When Zn_{Cu} in L12-ordered Au3Cu (on 1 of 8 sublattice sites) is calculated with SevenNet-l3i5 (machine-learned potential), the substitutional energy is -0.64 eV. We ran B3LYP on Cr_{Mn} in MnSc2Se4 [I4_1/amd, #141] (on 1 of 4 sublattice sites) and found that its calculated largest E_g near the Fermi energy is 0.668 eV, its calculated electronic gap between occupied and empty levels is 0.000 eV, its net spin magnetic moment per cell is 19 μB and its max. atomic spin moment m_s is 4.399 μB. We ran WC on a thin film exposing the (110) face of Ni (~7 Å thick, outermost Ni replaced by Pt) and found that its net spin moment is 0.52 μB per atom. When S_{Te}^× (site 2 of 3) in Mg2S3Te3Zn4 [P3m1, #156] (36-atom simulation cell, with respect to the elemental phases) is calculated with DFT (LDA) (remark: doubtful: it includes the strain energy of another functional's geometry), the ΔE_f is -0.82 eV.